DFT results

HSE06 on r2SCAN geometries run on low-density a-InGaZnO4 model with ρ = 4.75 g·cm⁻³, nearest metal to an H on metal at interstitial H (charge -1) (remark: such values missed their lab check, which had only other elements; a learned potential made the glass; some sites aren't minima in HSE06; some sites include a lasting rearrangement of the glass; most sites probably have a lower form) finished: size of the quadrupole coupling C_Q of ¹¹⁵In (mean over 10 sites where that is In) = 335 MHz, size of the quadrupole coupling C_Q of ¹¹⁵In (lowest of 10 sites where that is In) = 77 MHz, size of the quadrupole coupling C_Q of ¹¹⁵In (highest of 10 sites where that is In) = 494 MHz, scatter (1σ) of the size of the quadrupole coupling C_Q of ¹¹⁵In (over 10 sites where that is In) = 151 MHz, size of the quadrupole coupling C_Q of ¹¹⁵In (mean over the 6 sites where it's bonded to 4 O and 1 H) = 376 MHz, size of the quadrupole coupling C_Q of ¹¹⁵In (mean over the 3 sites where it's bonded to 5 O and 1 H) = 214 MHz